Task: estimate the vdW-DF3-opt2 result for TaV$_{2}$Si$_{6}$ in C222 (+1.5% equibiaxial strain in (001)).
Answer: near-Fermi-level density of states (DOS, window half-width ≈ 0.2 eV) 0.476 states/eV per atom, energy difference ΔE with respect to the unstrained lattice 7.098 meV/atom and half-trace of the in-plane stress tensor (compression negative) 5.544 GPa

Q: What does rev-vdW-DF2 give for C4H5BrAtN3 in P-1?
A: The E$_{f}$ is -0.11 eV/atom.

Task: estimate the HSE06+D3(BJ) result for BaRuAs in P4/nmm.
Answer: near-Fermi-level density of states (DOS, window half-width ≈ 0.2 eV) 0.585 states/eV per atom, Hill-averaged shear modulus G$_{H}$ 23.15 GPa, E$_{Hill}$ 57.25 GPa, c$_{11}$ 134.3 GPa, c$_{12}$ 32.55 GPa and c$_{13}$ 15.99 GPa

Task: estimate the PBEsol+DMFT result for Mn6BGe2 in P-62m (+1% uniaxial strain along [11-20]).
Answer: computed energy gap 0.00 eV

Q: What does AM05 give for LaPdAl in C2/m (remark: doubtful: it includes the strain energy of another functional's geometry)?
A: The E$_{f}$ is -0.68 eV/atom.

Q: What does DFT (PBEsol) give for ZrNi$_{4}$Zn$_{2}$Ge in P4/mmm?
A: The E$_{f}$ is -0.32 eV/atom.

Task: estimate the hybrid DFT (HSE06) result for Ti2V3Mo in R-3m.
Answer: computed energy gap 0.00 eV

Q: What does hybrid DFT (HSE06) give for CaAu2Sn7 in I4/mmm (+1.5% uniaxial strain along [001])?
A: The near-Fermi-level density of states (DOS, window half-width ≈ 0.2 eV) is 0.390 states/eV per atom.

Q: What does Stillinger-Weber (force field) give for Cd$_{3}$Hg$_{2}$Se$_{4}$Te in Imm2?
A: The bulk modulus K is 50 GPa.

Task: estimate the hybrid DFT (HSE06) result for Mg$_{4}$Pt$_{2}$PdAg in R-3m.
Answer: near-Fermi-level density of states (DOS, window half-width ≈ 0.2 eV) 0.274 states/eV per atom

Q: What does v2-sregTM give for Hf$_{2}$TlC in P6$_{3}$/mmc (-1.5% [0001] uniaxial strain)?
A: The near-Fermi-level density of states (DOS, window half-width ≈ 0.2 eV) is 0.248 states/eV per atom.

Task: estimate the DFT (PBEsol) result for Ni3AuIn2 in P6/mmm.
Answer: lowest zone-center optical phonon frequency (negative if imaginary) 27.01 cm⁻¹